DFT results

When a surface Co atom (bonded to 7 Si, and to In of the adsorbate; 0.6 Å below the adsorbate-free surface's top heavy atom) beside reacted InCl3 (split into Cl2In (on Co and Si) and Cl (on Co and Si)) on Si-terminated bare CoSi2(111) surface (outermost trilayer Si-Co-Si) (coverage 0.91 per nm²) is calculated with r2SCAN+rVV10 (remark: other products may be lower), the distance from Co to its nearest bonded Si neighbour is 2.27 Å, the maximum bond distance r_max(Co–Si) is 2.35 Å and the substrate–adsorbate bond distance d(Co–In) is 2.49 Å.